Computed values

Q: What does r²SCAN+U give for BaRuF5 [P212121]?
A: The E_f is -2.95 eV per atom.

Q: What does DFT-r2SCAN give for LaZr3N5 [Cm, #8]?
A: The total magnetic moment per atom is 0.00 μB/atom.

Q: What does DFT-r2SCAN give for Cs2KCr3H12 [Pmna, #53]?
A: The G is 15 GPa and the Young's modulus of elasticity is 38 GPa.

Task: estimate the DFT-r2SCAN result for Co6Si2B [P-62m].
Answer: crystallographic density Dx 7.73 g/cm³, E_compound − E_competing phases 45 meV/atom, cohesive energy of the solid 5.09 eV per atom and DOS at EF 0.48 per eV per atom

Q: What does r²SCAN+U give for SrBiCdFeO6 [P21, #4]?
A: The calculated electronic band gap is 1.18 eV.

Task: estimate the DFT-r2SCAN result for BaVSe4 [R-3c].
Answer: average volume per atom 26.3 A^3/atom

Task: estimate the r²SCAN+rVV10 result for GeSe3 [Pna21].
Answer: E_f -0.20 eV per atom

Task: estimate the r²SCAN+rVV10 result for SnGeO [Cmcm, #63].
Answer: crystallographic density Dx 6.09 g/cm³, E_compound − E_competing phases 63 meV/atom, cohesive energy of the solid 4.37 eV per atom and DOS at EF 0.03 per eV per atom

Task: estimate the DFT-HSE06 result for ZnMnSe2 [Pmn21, #31].
Answer: calculated electronic band gap 2.52 eV

Q: What does r²SCAN+rVV10 give for the (101) surface of chalcopyrite ZnSnAs2 [I-42d]?
A: The specific surface energy is 0.80 J m-2.

Q: What does r²SCAN+U give for Cu2NiF8 [P2/c, #13]?
A: The total magnetic moment per atom is 0.00 μB/atom.

Task: estimate the DFT-r2SCAN result for Y3O4 [C2/m, #12].
Answer: calculated Eg^dir 1.57 eV

Task: estimate the DFT-r2SCAN result for a (3 3 2) slab of tetragonal Mn2B.
Answer: specific surface energy 2.61 J m-2

Q: What does DFT-r2SCAN give for MnSi [P4/mmm, #123]?
A: The crystallographic density Dx is 6.20 g/cm³, the cohesive energy of the solid is 4.11 eV per atom and the DOS at EF is 0.511 per eV per atom.
Experimentally, MnSi (P213) has a density of 5.9 g/cm³ (given as specific gravity).

Task: estimate the DFT-r2SCAN result for Mn4Nb8O7 [Cmmm, #65].
Answer: bulk modulus K 188 GPa

Q: What does r²SCAN+rVV10 give for Pb5O4 [F-43m, #216]?
A: The crystallographic density Dx is 7.38 g/cm³, the E_compound − E_competing phases is 328 meV/atom, the cohesive energy of the solid is 3.79 eV per atom and the DOS at EF is 0.43 per eV per atom.

Task: estimate the DFT-r2SCAN result for Cs2NiO3 [Pbcm].
Answer: total magnetic moment per atom 0.00 μB/atom

Q: What does r²SCAN, under hydrostatic pressure give for Bi3RhZrIr3O14 [R-3m, #166]?
A: The bulk modulus from hydrostatic compression is 213 GPa.

Q: What does DFT-r2SCAN give for a (10-17) slab of alpha-LiAlO2 [R-3m, #166]?
A: The specific surface energy is 1.25 J m-2.

Task: estimate the DFT-r2SCAN result for CdSnBr6 [R-3].
Answer: E_f -0.80 eV per atom

Task: estimate the r²SCAN+DMFT at 600 K with a fixed double counting, paramagnetic result for Sc4MgMn [F-43m] (double counting: fixed, bands: r2scan, kelvin: 600).
Answer: PM-state E_gap (DMFT) 0.0 eV, m*/m_DFT from DMFT 1.07, DMFT Sommerfeld coefficient per mole of formula units 18.1 mJ/(mol K²), largest persistent on-site moment along one axis in the paramagnetic DMFT solution 0.32 μB and largest single-axis instantaneous local moment from dynamical mean-field theory 1.94 μB

Q: What does DFT-r2SCAN give for FeAgAl2 [P4/mmm, #123]?
A: The largest site-resolved magnetic moment is 1.11 μB, the spontaneous magnetization is 0.00 T, the abs(P(EF)) is 0.00 % and the energy change from FM to the most stable non-FM ordering is -153 meV per magnetic atom.

Task: estimate the r²SCAN+rVV10 result for OsSb2O7 [Pnna].
Answer: largest site-resolved magnetic moment 0.77 μB, spontaneous magnetization 0.00 T, abs(P(EF)) 0.00 % and energy change from FM to the most stable non-FM ordering -90 meV per magnetic atom

Q: What does DFT-r2SCAN give for Ta7B2 [P2/m]?
A: The crystallographic density Dx is 15.56 g/cm³, the E_compound − E_competing phases is 100 meV/atom, the cohesive energy of the solid is 7.88 eV per atom and the DOS at EF is 0.71 per eV per atom.